Computed values

| Formula | Case | Theory | Remark | Result |
|---|---|---|---|---|
| bare (111) face of copper | H2 adsorbed on a full inhibitor layer of butylphosphonic acid (bound by BuPO3H2 → PC4H10O3* + ½ H2; 5.4 per nm²), supercell area of 1.48 nm² | transition-state theory on optB88-vdW//r2SCAN+rVV10 | r2SCAN+rVV10 missed its lab check on layers' densities and losses; includes a rearrangement of the surface | log10 of the rate constant of molecular desorption in s⁻¹ (150 °C) 11.7; log10 of the rate constant of molecular desorption in s⁻¹ (250 °C) 11.6; log10 of the rate constant of molecular desorption in s⁻¹ (350 °C) 11.5; log10 of the rate constant of molecular desorption in s⁻¹ (450 °C) 11.5 |
| amorphous SiO2 with 4.1 OH per nm² | tricarbonyl(2,3-dimethylbutadiene)ruthenium adsorbed on a full inhibitor layer of (dimethylamino)trimethylsilane (bound by SiMe3(NMe2) + H* → SiC3H9* + C2H7N; 2.8 per nm²), 1.45 nm² cell | transition-state theory on HSE06-D3(BJ)//r2SCAN+rVV10 | not checked against measurements; one patch of a glass that a learned potential made; the slab has a lower form; with estimated vibrations | log10 of the rate constant of molecular desorption in s⁻¹ (150 °C) 12.5 |
| bare (0001) face of ruthenium | tetrakis(dimethylamido)titanium adsorbed on a full inhibitor layer of (dimethylamino)trimethylsilane (bound by SiMe3(NMe2) → SiC5H14N* + ½ H2; 1.9 per nm²), supercell area of 1.57 nm² | transition-state theory on optB88-vdW//r2SCAN+rVV10 | not checked against measurements; with estimated vibrations | log10 of the rate constant of molecular desorption in s⁻¹ (150 °C) 10.1; log10 of the rate constant of molecular desorption in s⁻¹ (250 °C) 11.8; log10 of the rate constant of molecular desorption in s⁻¹ (350 °C) 12.9 |
| Ru(dmbd)(CO)₂* on a-HfO₂ (6.7 OH per nm²), formed via Ru(dmbd)(CO)₃ → Ru(dmbd)(CO)₂* + CO | H2 adsorbed, supercell area of 1.19 nm² | transition-state theory on r2SCAN+rVV10 | not checked against measurements; one patch of a glass that a learned potential made; the precursor's own reaction is doubtful | log10 of the rate constant of molecular desorption in s⁻¹ (350 °C) 13.0; log10 of the rate constant of molecular desorption in s⁻¹ (450 °C) 13.0 |
| pristine (100) surface of TiN | bis(ethylcyclopentadienyl)ruthenium adsorbed on a full inhibitor layer of pyridine (bound by pyridine → C5H4N* + ½ H2; 4.5 per nm²), less one molecule per cell,, supercell area of 1.78 nm² | transition-state theory on rev-vdW-DF2//r2SCAN+rVV10 | not checked against measurements; its electronic state is in doubt; with estimated vibrations | log10 of the rate constant of molecular desorption in s⁻¹ (150 °C) 12.7 |
| amorphous Si₃N₄ with 4.3×10¹⁴ cm⁻² NH₂ and 4.3×10¹⁴ cm⁻² NH | H2 adsorbed on a full inhibitor layer of acetylacetone (enol) (bound by Hacac + NH2* → C5H7O2* + NH3; 3.4 per nm²), supercell area of 1.16 nm² | transition-state theory on ωB97M-V//r2SCAN+rVV10 | r2SCAN+rVV10 missed its lab check on layers' densities and losses; one patch of a glass that a learned potential made; the slab has a lower form | log10 of the rate constant of molecular desorption in s⁻¹ (150 °C) 12.8; log10 of the rate constant of molecular desorption in s⁻¹ (250 °C) 12.8; log10 of the rate constant of molecular desorption in s⁻¹ (350 °C) 12.8; log10 of the rate constant of molecular desorption in s⁻¹ (450 °C) 12.8 |
| (0001) face of 4H-SiC with a single OH on every outermost silicon | MoF6 adsorbed, supercell area of 0.98 nm² | transition-state theory on HSE06-D3(BJ)//r2SCAN+rVV10 | not checked against measurements; an electron probably moves on adsorption; its electronic state is in doubt; on the hexagonally stacked one of this polytype's two terraces | log10 of the rate constant of molecular desorption in s⁻¹ (150 °C) 12.7 |
| Co(0001) slab carrying a complete H adlayer in the fcc hollows | H2 adsorbed, supercell area of 0.84 nm² | transition-state theory on rev-vdW-DF2//r2SCAN+rVV10 | not checked against measurements | log10 of the rate constant of molecular desorption in s⁻¹ (150 °C) 11.8; log10 of the rate constant of molecular desorption in s⁻¹ (250 °C) 11.7; log10 of the rate constant of molecular desorption in s⁻¹ (350 °C) 11.6; log10 of the rate constant of molecular desorption in s⁻¹ (450 °C) 11.5 |
| monoclinic ZrO₂(1̄11), hydroxylated (4.5 bridging OH per nm²) | MoO2Cl2 adsorbed on a full inhibitor layer of butylphosphonic acid (bound by BuPO3H2 + OH* → PC4H10O3* + H2O; 4.5 per nm²), supercell area of 1.33 nm² | transition-state theory on HSE06-D3(BJ)//r2SCAN+rVV10 | not checked against measurements; the reference layer relaxed to a lower form; with estimated vibrations | log10 of the rate constant of molecular desorption in s⁻¹ (250 °C) 11.9; log10 of the rate constant of molecular desorption in s⁻¹ (400 °C) 12.9 |
| Si(100)-(2×1), with one H on each dimer atom | dicarbonyl(methylcyclopentadienyl)(nitrosyl)molybdenum adsorbed, 1.18 nm² cell | transition-state theory on optB88-vdW//r2SCAN+rVV10 | not checked against measurements | log10 of the rate constant of molecular desorption in s⁻¹ (150 °C) 10.3; log10 of the rate constant of molecular desorption in s⁻¹ (250 °C) 11.7; log10 of the rate constant of molecular desorption in s⁻¹ (350 °C) 12.7 |
| bare (110) face of tungsten | Mo(CO)6 adsorbed on a full inhibitor layer of 2,2,6,6-tetramethyl-3,5-heptanedione (enol) (bound by Hthd → C11H19O2* + ½ H2; 1.3 per nm²), supercell area of 1.48 nm² | transition-state theory on rev-vdW-DF2//r2SCAN+rVV10 | not checked against measurements; it binds more strongly between the inhibitors; its electronic state is in doubt; with estimated vibrations | log10 of the rate constant of molecular desorption in s⁻¹ (150 °C) 12.7 |
| amorphous Al2O3 with 7.2 OH per nm² | Mo(CO)6 adsorbed on a full inhibitor layer of hexanethiol (bound by HexSH + OH* → C6H13S* + H2O; 4.5 per nm²), 1.11 nm² cell | transition-state theory on ωB97M-V//r2SCAN+rVV10 | not checked against measurements; one patch of a glass that a learned potential made; the slab has a lower form; with estimated vibrations | log10 of the rate constant of molecular desorption in s⁻¹ (150 °C) 12.1; log10 of the rate constant of molecular desorption in s⁻¹ (250 °C) 13.0 |
| bare (110) face of molybdenum | bis(ethylbenzene)molybdenum adsorbed on a full inhibitor layer of butanal (bound by butanal → C4H7O* + ½ H2; 5.9 per nm²), supercell area of 1.54 nm² | transition-state theory on rev-vdW-DF2//r2SCAN+rVV10 | not checked against measurements; with estimated vibrations | log10 of the rate constant of molecular desorption in s⁻¹ (150 °C) 12.9 |
| Cu native-oxide surrogate, Cu₂O(100) with 5.6 bridging OH per square nanometer | HfCl4 adsorbed on a full inhibitor layer of acetic acid (bound by AcOH + OH* → C2H3O2* + H2O; 5.6 per nm²), supercell area of 1.43 nm² | transition-state theory on rev-vdW-DF2//r2SCAN+rVV10 | not checked against measurements; with estimated vibrations | log10 of the rate constant of molecular desorption in s⁻¹ (250 °C) 4.2 |
| amorphous MoO₃, OH coverage 4.1 nm⁻² (native MoOx model) | MoO2Cl2 adsorbed on a full inhibitor layer of aniline (bound by aniline + OH* → C6H6N* + H2O; 2.7 per nm²), supercell area of 1.46 nm² | transition-state theory on rev-vdW-DF2//r2SCAN+rVV10 | not checked against measurements; one patch of a glass that a learned potential made; with estimated vibrations | log10 of the rate constant of molecular desorption in s⁻¹ (250 °C) 12.5 |